According to ωB97M(2) with measured sublimation enthalpies, WBr5(g) + 5/3 (CH3)2NNH2(g) = W(s) + 5/3 CH3NCH2(g) + 5/6 N2(g) + 5 HBr(g) (remark: the same calculation in ωB97M-V missed its lab check) has a reaction enthalpy at 298 K of 0.78 eV.